Within ωB97M-V/SMD//B3LYP-D4, the third intermediate in the aqueous cleavage of the Si-N bond of SiF2-NH in the ring SiF2NH(SiH2NH)2 (a cluster model of silicon nitride) by water (helped by H3PO4) (3 further explicit waters, etchant at 1 mol/L, associative path; at this point: adduct) is found to have a Si-N Wiberg bond order (bond to the leaving group) of 0.66, an intrinsic atomic orbital charge on the central Si of 1.85 e and an intrinsic atomic orbital charge on the leaving N of -1.20 e.
the reactant complex of the gas-phase ligand exchange RhCl(PF3)2 + SiH2I2 → RhI(PF3)2 + SiH2ClI (singlet) was studied in ωB97M-V//ωB97X-D3(BJ) (remark: not checked against measurements), where its enthalpy at 298 K relative to the separated reactants equals -93.0 kJ/mol.